DFT results

| compound | symmetry | functional | result |
|---|---|---|---|
| Sc2MgGeC | P4/mmm | r2SCAN meta-GGA | spectral reflectance R(λ) at 450 nm 49 %; spectral reflectance R(λ) at 550 nm 49 %; spectral reflectance R(λ) at 633 nm 46 %; spectral reflectance R(λ) at 650 nm 45 % |
| Na3Tm3ZrS8 | R-3m | r2SCAN meta-GGA | principal component of the electric field gradient at the sodium site -0.23 ×10²¹ V/m²; (V_xx − V_yy)/V_zz at the Na site 0.07; absolute value of eQV_zz/h at the sodium nucleus 0.588 MHz; highest NQR transition frequency for Na 0.294 MHz; principal component of the electric field gradient at the zirconium site 0.93 ×10²¹ V/m²; (V_xx − V_yy)/V_zz at the Zr site 0.00 |
| monoclinic Na5Hf2F13 | C2/m, monoclinic | GW (G0W0 from r2SCAN) | computed E_gap 11.5 eV |
| trigonal SrPt2ZnGa2 | P-3m1, trigonal | r2SCAN meta-GGA | electron occupation of the 5d subshell per platinum atom 9.1; centroid of the occupied Pt 5d PDOS (E_F = 0) -3.52 eV; electron occupation of the 3d subshell per zinc atom 10; centroid of the occupied Zn 3d PDOS (E_F = 0) -7.67 eV; electron occupation of the 4s subshell per gallium atom 1.4; centroid of the occupied Ga 4s PDOS (E_F = 0) -6.74 eV |
| C11H13BrO2Se | Cc | r2SCAN+rVV10 | electron occupation of the 2p subshell per carbon atom 2.7; occupied C 2p band center relative to the valence band maximum -5.79 eV; electron occupation of the 1s subshell per hydrogen atom 0.6; occupied H 1s band center relative to the valence band maximum -6.06 eV; electron occupation of the 2p subshell per oxygen atom 4.1; occupied O 2p band center relative to the valence band maximum -5.27 eV |
| orthorhombic K2PdVS4 | Fddd, orthorhombic | r2SCAN+rVV10 | formation energy from the elements -1.1 eV per atom |
| Ba2Zn4GaAl3 | P-4m2 | r2SCAN meta-GGA | 11 component of the elastic stiffness tensor in Voigt notation 100 GPa; 12 component of the elastic stiffness tensor in Voigt notation 13.2 GPa; 13 component of the elastic stiffness tensor in Voigt notation 39.8 GPa; 33 component of the elastic stiffness tensor in Voigt notation 79.1 GPa; 44 component of the elastic stiffness tensor in Voigt notation 37.9 GPa; 66 component of the elastic stiffness tensor in Voigt notation 26.4 GPa |
| orthorhombic RbLiP2O6 | Fdd2, orthorhombic | r2SCAN meta-GGA | formation energy from the elements -2.5 eV per atom |
| orthorhombic Hf6Zr3N | Cmc21, orthorhombic | r2SCAN meta-GGA | shear modulus μ 66.9 GPa; Young's modulus 169 GPa; Poisson's ratio ν 0.26; ρ_calc 10.8 g/cm3; bulk modulus B 117 GPa; universal anisotropic index 0.01 |
| monoclinic C6H4Ag2N2O5 | P21/c, monoclinic | HSE06 hybrid DFT | computed direct gap E_g^dir 2.91 eV; computed fundamental gap including spin–orbit effects 2.88 eV |
| tetragonal SrMg6Ga2 | P4/mmm, tetragonal | r2SCAN meta-GGA | average Bader volume of Sr 20.9 Å^3; average Bader volume of Mg 17.6 Å^3; average Bader volume of Ga 42.3 Å^3 |
| tetragonal BaAgAs | I41md, tetragonal | HSE06 hybrid DFT | computed E_gap 0.6 eV |
| monoclinic Ni6CuGa3 | P21/m, monoclinic | r2SCAN meta-GGA | electron occupation of the 4p subshell per gallium atom 2.5; centroid of the occupied Ga 4p PDOS (E_F = 0) -4.48 eV |
| RbInTe | Cmcm | r2SCAN+rVV10 | formation energy from the elements -0.8 eV per atom |
| orthorhombic Ca2Au3Zn | Pmm2, orthorhombic | r2SCAN meta-GGA | plasma energy 5.68 eV; rms electron group velocity at E_F 7.99 ×10⁵ m/s; ρ_0 × λ 12.9 ×10⁻¹⁶ Ω m²; minimum plasma energy ħω_p 4.77 eV; Drude plasma energy (maximum over directions) 6.20 eV; ρλ along the most favorable axis 10.8 ×10⁻¹⁶ Ω m² |
| ivsite (Na3(HSO4)(SO4)) | - | r2SCAN meta-GGA | average Bader volume of Na 8.6 Å^3; average Bader volume of H 1.1 Å^3; average Bader volume of S 3.6 Å^3; average Bader volume of O 17.3 Å^3 |
| Ni5RhPt4 | P4/mmm | r2SCAN meta-GGA | cell volume per atom 13 Å³ per atom |
| tetragonal FePt5Ag2 | I4/mmm, tetragonal | r2SCAN meta-GGA | saturation magnetisation μ_0M_s 0.48 T; spin polarization ratio at the Fermi level -19 % |
| SrMgGaAl2 | Imm2 | r2SCAN meta-GGA | 11 component of the elastic stiffness tensor in Voigt notation 97.7 GPa; 12 component of the elastic stiffness tensor in Voigt notation 28.5 GPa; 13 component of the elastic stiffness tensor in Voigt notation 23.7 GPa; 22 component of the elastic stiffness tensor in Voigt notation 104 GPa; 23 component of the elastic stiffness tensor in Voigt notation 28.1 GPa; 33 component of the elastic stiffness tensor in Voigt notation 116 GPa |
| tetragonal YTaCo2 | P4/mmm, tetragonal | r2SCAN meta-GGA | density of electronic states at ε_F 0.47 per eV per atom |
| Mg5Ag6Sn | Cmmm | r2SCAN meta-GGA | spectral reflectance R(λ) at 450 nm 75 %; spectral reflectance R(λ) at 550 nm 70 %; spectral reflectance R(λ) at 633 nm 69 %; spectral reflectance R(λ) at 650 nm 69 % |
| hexagonal Ca5(PO4)3 | P63/m, hexagonal | r2SCAN meta-GGA | d_NN(P–O) 1.53 Å; d_NN(Ca–O) 2.32 Å |
| rhombohedral GaSiTe | R-3m, rhombohedral | r2SCAN + spin-orbit coupling | VB spin splitting 0.00 meV; valence-band spin-splitting constant 0.00 eV Å; SOC-induced conduction-band spin splitting 0.00 meV; spin-splitting parameter α of the conduction band 0.00 eV Å |
| orthorhombic NiPtCuGa | Pmmm, orthorhombic | r2SCAN meta-GGA | absorption cross section per unit volume of a small sphere in water from 400 to 700 nm 15 μm²/μm³; absorption cross section per unit volume of a small sphere in water from 700 to 1350 nm 3.8 μm²/μm³ |